Calculated properties

[r²SCAN+rVV10] LaBiZnO4 in P-421m: calculated E_gap = 0.99 eV
[GW (G₀W₀@HSE06)] LiZn2O2F in Cmc21: calculated E_gap = 5.07 eV
[DFT (r2SCAN)] Sc4Si in I4/m: calculated E_gap = 0.00 eV
[G0W0 with spin-orbit coupling] AcAs in P63/mmc: calculated E_gap = 0.55 eV
[DFT (r2SCAN)] Ti3B in Cmcm: calculated E_gap = 0.00 eV
[DFT (r2SCAN)] Zn2Al2O5 in Pmc21: calculated E_gap = 2.03 eV
[hybrid DFT (HSE06)] RbK3Na2Al2H12 in P-4m2: calculated E_gap = 3.44 eV
[hybrid DFT (HSE06)] BeB4O6(OH)2 in P21: calculated E_gap = 9.02 eV